First-principles data

Si-O bond breaking by H2SO4(aq) in SiO2 modeled as a Si(OH)2F-OSi(OH)3 cluster, 3 further explicit waters, etchant at 1 mol/L, its parts already together, associative path; ωB97M-V/SMD//B3LYP-D4 (remark: this method missed its lab check; the change with temperature is unreliable); Gibbs free energy of activation ΔG‡ at 80 °C for the greatest climb from the reactants or any previously reached minimum 84.5 kJ/mol; decadic logarithm of the Eyring–Polanyi rate per bond in s⁻¹ at 80 °C with the pre-formed etchant complex at 1 mol dm⁻³ 0.4; Gibbs free energy of activation ΔG‡ at 160 °C for the greatest climb from the reactants or any previously reached minimum 103.8 kJ/mol; decadic logarithm of the Eyring–Polanyi rate per bond in s⁻¹ at 160 °C with the pre-formed etchant complex at 1 mol dm⁻³ 0.4